1. Ga₂AsBi [P-4m2]: GGA-PBEsol (remark: doubtful: the cell is unstable against strain in DFT) Young's modulus (Hill average) 61.99 GPa, Poisson's ratio (Hill average) 0.306, longitudinal speed of sound in a polycrystal 3.621 km/s, transverse speed of sound in a polycrystal 1.913 km/s, elastic Debye temperature 211.9 K
2. Sn2GeSiO8 [I-4]: GGA-PBEsol (remark: doubtful) Young's modulus (Hill average) 157.2 GPa, hole mass (harmonic mean over directions) 8.840 m_e
3. rock-salt NaI: SCAN Young's modulus (Hill average) 25.53 GPa, elastic constant C11 40.08 GPa [observed: Young's modulus = 22 GPa, C11 = 30.2 GPa (cubic, single crystal, 298 K)]